Calculated properties

## indium aluminum phosphide In3Al2P5 in No. 160, (0001) biaxial strain, ε_∥ = +2.4%, ε_⊥ = 0
GGA-PBE results
electron band mass: 0.08 mₑ

## RbSn2Sb3O12 in No. 148
MS2 results
electron band mass: 0.38 mₑ

## MgCd4Se3Te2 in R3m
SCAN results
electron band mass: 0.11 mₑ

## indium telluride InTe, two-dimensional structure, +1% equibiaxial in-plane strain
GLLB-SC results
electron band mass: 0.16 mₑ